First-principles data

Task: estimate the HISS result for the (110) surface of PtIn5 (space group I4/mcm) (3.5 Å film) (remark: doubtful: it includes the strain energy of another functional's geometry).
Answer: E_surf 0.67 J/m²